{"formula": "gold germanide Au3Ge", "sg": "I4/mcm, No. 140", "case": "under 9 GPa pressure", "xc": "PBEsol", "density of states within about 0.4 eV of the Fermi level [states/eV per atom]": 0.372}
{"formula": "intermetallic MnPt4Li3", "sg": "Pmmm, No. 47", "xc": "MACE-MPA-0 (machine-learned potential)", "lowest optical phonon at the zone centre (negative if imaginary) [cm⁻¹]": 77.61}
{"formula": "C5H4N2S2", "sg": "P21/m, No. 11", "xc": "HSE06+D3(BJ)", "calculated smallest direct gap [eV]": 1.609}
{"formula": "strontium calcium yttrium telluride SrCa2YTe4", "sg": "P2/m, No. 10", "xc": "r2SCAN+SOC", "density of states within about 0.2 eV of the Fermi level [states/eV per atom]": 0.305}
{"formula": "Zr4C2AsSe", "sg": "P-6m2, No. 187", "xc": "PET-MAD-S 1.6 (machine-learned potential)", "bulk modulus [GPa]": 147}
{"formula": "intermetallic Fe2Ni9Pb", "sg": "P4/mmm, No. 123", "xc": "HSE06", "energy of formation [eV per atom]": -0.12}
{"formula": "C10H10Br4N2Zn", "sg": "P21/c, No. 14", "case": "fixed C10H10Cl4N2Zn cell", "xc": "r2SCAN+D3(BJ)", "calculated smallest direct gap [eV]": 2.023}
{"formula": "intermetallic Pt2PdMn3", "sg": "P3m1, No. 156", "xc": "PBEsol", "remark": "not the ground state", "density of states within about 0.2 eV of the Fermi level [states/eV per atom]": 1.212, "spin polarisation near the Fermi level [%]": 31.44, "shear modulus (Hill average) [GPa]": 75.66, "Young's modulus (Hill average) [GPa]": 196.7, "elastic constant C11 [GPa]": 282.3, "elastic constant C12 [GPa]": 111.7}